Computed values

Calculations on monoclinic Ag2GaTe3 (021) (Cc) with r2SCAN+rVV10 yield a surface energy σ of 0.4 J/m2.
Calculations on tetragonal Ta5W3 (112) (P4/mmm) with r2SCAN+rVV10 yield a surface energy σ of 3.5 J/m2.
Calculations on the (101) surface of Sr3UN4 (Fmm2) with r2SCAN meta-GGA (remark: may be polar) yield a surface energy σ of 0.8 J/m2.
Calculations on triclinic La4Se7S (001) (P1) with r2SCAN meta-GGA yield a surface energy σ of 0.5 J/m2.
Calculations on tetragonal BeZnSn2As4 (211) (I-4) with r2SCAN+rVV10 yield a surface energy σ of 0.9 J/m2.
With r2SCAN+U, we obtain for monoclinic Sr2FeAl3O8 (011) (P21) a surface energy σ of 1.4 J/m2.
Calculations on monoclinic CaBi4S7 (101) (C2/m) with r2SCAN+rVV10 yield a surface energy σ of 0.5 J/m2.
Calculations on cubic RaF2 (111) (Fm-3m) with r2SCAN meta-GGA yield a surface energy σ of 0.3 J/m2.
Calculations on rhombohedral Mn3Ge2 (10-11) (R-3m) with r2SCAN meta-GGA yield a surface energy σ of 1.3 J/m2.
With r2SCAN meta-GGA, we obtain for anosovite-type Ta3N5 (023) a surface energy σ of 1.3 J/m2.
With r2SCAN+rVV10, we obtain for orthorhombic Cs2Rb2O (110) (Pbam) a surface energy σ of 0.1 J/m2.
Calculations on wolframite InTaO4 (010) with r2SCAN meta-GGA yield a surface energy σ of 1.0 J/m2.
Calculations on orthorhombic ZnBeO2 (210) (Pna21) with r2SCAN meta-GGA yield a surface energy σ of 1.3 J/m2.
Calculations on the (120) surface of Ti3P-type Nb3Si (P42/n) with r2SCAN meta-GGA yield a surface energy σ of 2.5 J/m2.
Calculations on orthorhombic Tc3Fe13 (110) (Amm2) with r2SCAN meta-GGA yield a surface energy σ of 2.7 J/m2.
Calculations on tetragonal Ba4Hf3TiO12 (101) (P4/mmm) with r2SCAN meta-GGA yield a surface energy σ of 1.3 J/m2.